Computed values

Compound & Space group & Case & Method & Calculated minimum direct band gap [eV] & Strain energy [meV/atom] & Uniaxial stress (+ tensile, − compressive) [GPa] \\
\hline
Al2 In2 N3 P1 & #8 & +1% [001] uniaxial strain & HSE03 & 0.334 & 0.813 & 1.776 \\